{"compound": "hydroxylated (0001) slab of wurtzite ZnO (bridging OH: 5.6 nm⁻²)", "system": "Zn atom (bonded to 2 C, and to O and 2 Zn of the surface) of intact adsorbed ZnEt2, coverage 0.92 per nm²", "method": "HSE06 ΔSCF on r²SCAN+rVV10 geometries", "remark": "not checked against measurements; the slab has an unscreened polarization field; at best metastable, as a reacted form is lower; a bond of the surface opens", "core-level Zn 2p3/2 binding-energy shift (relative to Zn bonded to 2 C in gaseous ZnEt2) [eV]": -3.18}
{"compound": "pristine aluminum (111) substrate", "system": "Zn atom (bonded to 7 Al of the surface) of the adsorbed product of the step ZnEt* → Zn* + Et* (earlier: ZnEt2 dissociates at its bond to Et), coverage 0.91 per nm²", "method": "PBEsol ΔSCF on r²SCAN+rVV10 geometries", "remark": "not checked against measurements; the product may have lower forms", "core-level Zn 2p3/2 binding-energy shift (relative to Zn bonded to 2 C in gaseous ZnEt2, after adding the adsorbate-free surface's work function) [eV]": -2.64}
{"compound": "a-InGaZnO4 (6.9 OH/nm²)", "system": "surface Zn atom (bonded to 4 O; 2.5 Å below the adsorbate-free surface's top heavy atom) beside the adsorbed product of the step O-In(acac)2* + H2O → O-In(OH)(acac)* + Hacac (earlier: In(acac)3 binds at O-H and loses acac as Hacac), coverage 0.86 per nm²", "method": "PBEsol ΔSCF on r²SCAN+rVV10 geometries", "remark": "its lab check passed, but had no case like this; one small patch, and a learned potential made the glass; the surface is metastable, as it has a lower form; the product may have lower forms", "core-level Zn 2p3/2 binding-energy shift (relative to the substrate's own line) [eV]": 0.04}